Calculated properties

Task: estimate the r2SCAN + SOC result for holes in WSe2 in P-6m2 (remark: The undoped crystal's own electrons and holes change the coefficient by 10 μV/K or more up to 10¹⁸ per cm³ at 900 K, and the second set's often at heavier doping and lower temperature too. Those values hang on the gap, and on giving electrons and holes the same relaxation time. r2SCAN usually makes a gap too narrow. HSE06 gives these bands a gap of 1.46 eV).
Answer: absolute Seebeck coefficient S(T = 900 K) at doping level N = 1e+18 cm⁻³ 619 uV/K, absolute Seebeck coefficient S(T = 900 K) at doping level N = 1e+19 cm⁻³ 476 uV/K, absolute Seebeck coefficient S(T = 900 K) at doping level N = 1e+20 cm⁻³ 281 uV/K and absolute Seebeck coefficient S(T = 900 K) at doping level N = 1e+21 cm⁻³ 105 uV/K

Q: What does r2SCAN + SOC give for electrons in C6H6BrCdNO3 in P-1 (remark: The electrons are so heavy that they may hop rather than move in bands, which the calculation assumes)?
A: The absolute Seebeck coefficient S(T = 600 K) at doping level N = 1e+18 cm⁻³ is -717 uV/K, the absolute Seebeck coefficient S(T = 600 K) at doping level N = 1e+19 cm⁻³ is -519 uV/K, the absolute Seebeck coefficient S(T = 600 K) at doping level N = 1e+20 cm⁻³ is -320 uV/K and the absolute Seebeck coefficient S(T = 600 K) at doping level N = 1e+21 cm⁻³ is -114 uV/K.

Q: What does DFT-r2SCAN give for SrPt2S4 in P21/m?
A: The ε(0) is 25.4.

Q: What does DFT-r2SCAN give for RuPS in P21/c?
A: The mean LO phonon frequency ω_LO is 49 meV.

Task: estimate the DFT-r2SCAN result for In2Zr3OF12 in R-3m.
Answer: ε(0) 24.7

Task: estimate the r2SCAN+U result for CrSnGeO6 in P42nm.
Answer: volume per atom 10.3 A^3/atom

Q: What does r2SCAN+rVV10 give for bulk Janus 3R-MoSeS?
A: The mean α_L (1000 K) is 8.4 ×10⁻⁶ K⁻¹ and the mean α_L (1300 K) is 8.4 ×10⁻⁶ K⁻¹.

Q: What does DFT-r2SCAN give for C49 HfSi2 in Cmcm?
A: The axial thermal expansivity (1/a)(da/dT) at 300 K is 10.1 ×10⁻⁶ K⁻¹, the α_b (300 K) is 9.2 ×10⁻⁶ K⁻¹ and the coefficient of thermal expansion (CTE) in the c direction at 300 K is 6.7 ×10⁻⁶ K⁻¹.
In experiments on it, the linear thermal expansion coefficient is 8.6 10⁻⁶/K (298 K).

Task: estimate the DFT-r2SCAN result for CaB4O7 in Pmn21.
Answer: powder SHG coefficient 0.85 pm/V, largest nonlinear optical coefficient d with fundamental and second harmonic polarised in the same direction 1.43 pm/V and Miller δ 0.102 pm/V

Q: What does HSE06 + SOC give for electrons in Sr6YGa(BO3)6 in R-3?
A: The absolute Seebeck coefficient S(T = 600 K) at doping level N = 1e+18 cm⁻³ is -498 uV/K, the absolute Seebeck coefficient S(T = 600 K) at doping level N = 1e+19 cm⁻³ is -303 uV/K and the absolute Seebeck coefficient S(T = 600 K) at doping level N = 1e+20 cm⁻³ is -128 uV/K.

Q: What does DFT-r2SCAN give for SrMgSi2 in Pnma?
A: The Sr RMS displacement per axis at 298 K is 0.091 Å, the Mg RMS displacement per axis at 298 K is 0.095 Å and the Si RMS displacement per axis at 298 K is 0.088 Å.

Q: What does r2SCAN + SOC give for electrons in AgIn(SO4)2 in C2/m?
A: The absolute Seebeck coefficient S(T = 600 K) at doping level N = 1e+18 cm⁻³ is -494 uV/K, the absolute Seebeck coefficient S(T = 600 K) at doping level N = 1e+19 cm⁻³ is -298 uV/K and the absolute Seebeck coefficient S(T = 600 K) at doping level N = 1e+20 cm⁻³ is -124 uV/K.

Q: What does HSE06 + SOC give for holes in ZnAlON in Pca21?
A: The (PF/τ)_max (300 K) is 8.4 ×10¹⁰ W/(m K² s), the (PF/τ)_max (600 K) is 22 ×10¹⁰ W/(m K² s) and the (PF/τ)_max (900 K) is 34 ×10¹⁰ W/(m K² s).

Task: estimate the r2SCAN+rVV10 and r2SCAN result for ordered Ge0.5Si0.5As0.5P0.5 in P3m1.
Answer: C11 159 GPa, C12 33.1 GPa, C13 14.3 GPa, C33 24.2 GPa, C44 10.2 GPa and C14 5.9 GPa

Task: estimate the r2SCAN + SOC result for holes in Lu(SeO3)F in P21/m.
Answer: (PF/τ)_max (300 K) 15 ×10¹⁰ W/(m K² s), (PF/τ)_max (600 K) 31 ×10¹⁰ W/(m K² s) and (PF/τ)_max (900 K) 39 ×10¹⁰ W/(m K² s)

Task: estimate the DFT-r2SCAN result for Sc5MgZn6 in Immm.
Answer: intraband plasma frequency Ω_p 3.5 eV, r.m.s. band velocity at the Fermi level 0.38 ×10⁶ m/s, electronic density of states N(E_F) for both spin directions 0.59 per eV per atom, electron–phonon mass-enhancement parameter λ 0.33, electron-phonon coupling parameter for transport 0.36 and phonon energy at 50% of the integrated transport EPC strength λ_tr 14 meV